Computed values

crystal & space group & functional & remark & result \\
\hline
TiHf$_{2}$S$_{2}$Se$_{4}$ & C2, No. 5 & r²SCAN+rVV10 & - & formation enthalpy -1.6 eV atom⁻¹ \\
Pb$_{2}$ZnO$_{2}$I$_{2}$ & C2/m, No. 12 & GW (G0W0@r²SCAN) & - & calculated band gap E$_{g}$ 3.2 eV \\
La$_{2}$Hf$_{2}$O$_{5}$Se$_{2}$ & I4/mmm, No. 139 & MACE-MPA-0 (machine-learned potential) & without LO-TO splitting & maximum zone-center phonon frequency (no LO-TO splitting) 831 cm⁻¹ \\
In2AlGaS4 & P1 & PET-OMAD-S (machine-learned potential) & - & modulus of rigidity (Hill average) 19.36 GPa; E$_{VRH}$ 48.39 GPa; Voigt-Reuss-Hill Poisson ratio ν$_{VRH}$ 0.249; isotropic aggregate V$_{P}$ 3.775 km s⁻¹; polycrystalline shear wave velocity 2.181 km s⁻¹; θ$_{D}$ from elastic constants 252.8 K \\
iron monoboride (FeB) & P$\bar{6}$m2, No. 187 & CHGNet 0.3.0 (machine-learned potential) & without LO-TO splitting & maximum zone-center phonon frequency (no LO-TO splitting) 547 cm⁻¹ \\
In$_{2}$PAs & R$\bar{3}$m, No. 166 & AM05 & doubtful: it includes the strain energy of another functional's geometry & formation enthalpy -0.1 eV atom⁻¹ \\
MoIr2Al & P4/mmm & SCAN & - & electronic density of states near the Fermi level (within about 0.2 eV) 0.244 states/eV per atom; average electron speed at the Fermi level 8.184 10⁵ m/s \\
HfTiTa$_{4}$ & F$\bar{4}$3m, No. 216 & r2SCAN meta-GGA & - & density ρ 13.60 g/cc; ⟨d$_{NN}$⟩ 2.892 Å; cell parameter a 7.742 Å; average distance from the Ti site to its 16 nearest neighbors 3.246 Å \\
Mn3Co4Sn & I4/mmm & DFT (PBEsol) & - & electronic density of states near the Fermi level (within about 0.2 eV) 0.604 states/eV per atom; spin polarisation of the electronic states near the Fermi level 98.07 %; largest on-site spin moment 3.164 μ_B \\
Ba2GaNbO6 & Fm-3m & DFT-LDA & - & formation enthalpy -3.1 eV atom⁻¹ \\
Pd$_{2}$InAl & Fm$\bar{3}$m, No. 225 & SevenNet-0 (machine-learned potential) & - & lowest zone-center optical phonon frequency (negative if imaginary) 61.36 cm⁻¹ \\
lutetium disilicate (Lu$_{2}$Si$_{2}$O$_{7}$) & C2/m, No. 12 & DFT (PBEsol) & - & K$_{0}$ 154 GPa \\
Cs$_{2}$GeClBr$_{5}$ & I4mm, No. 107 & DFT (PBEsol) & doubtful & ε(0) 7 \\
Ca$_{2}$PtPd & Fm$\bar{3}$m, No. 225 & HSE06 hybrid DFT & - & lowest zone-center optical phonon frequency (negative if imaginary) 64.34 cm⁻¹ \\
TiPdAg$_{2}$ & Pmmn, No. 59 & SCAN & - & calculated band gap E$_{g}$ 0.0 eV \\
PtCuAsS$_{2}$ & Cmc2$_{1}$, No. 36 & HSE06 hybrid DFT & doubtful & calculated min. direct gap 1.207 eV \\